DFT results

Q: What does GGA-PBE give for AlGaInAs₃ (#156) (remark: without LO-TO splitting)?
A: The top zone-centre optical mode is 350 cm⁻¹.

Task: estimate the PET-OMat-S (machine-learned potential) result for Na₆GeS (#187) (remark: without LO-TO splitting).
Answer: top zone-centre optical mode 195 cm⁻¹

Q: What does GGA-PBEsol give for CsSnI2Br perovskite (P4/mmm) (+1.5% uniaxial strain along [100]) (remark: without LO-TO splitting)?
A: The top zone-centre optical mode is 49 cm⁻¹.

Q: What does GGA-PBEsol give for CuZrTa (#107) (remark: without LO-TO splitting)?
A: The top zone-centre optical mode is 194 cm⁻¹.

Q: What does MACE-MPA-0 (machine-learned potential) give for AlLiTe₂ (#160) (remark: without LO-TO splitting)?
A: The top zone-centre optical mode is 400 cm⁻¹.

Q: What does GGA-PBEsol give for chalcopyrite MgSiAs₂ (#122) (remark: without LO-TO splitting)?
A: The top zone-centre optical mode is 389 cm⁻¹.

Task: estimate the GGA-PBE result for Cu3TaTe4 (P-43m) (remark: without LO-TO splitting).
Answer: top zone-centre optical mode 217 cm⁻¹

Task: estimate the PET-OMAD-S+D3(BJ) (machine-learned potential) result for Mg3BiPAs2 (P-6m2) (at 1.5 GPa) (remark: without LO-TO splitting).
Answer: top zone-centre optical mode 441 cm⁻¹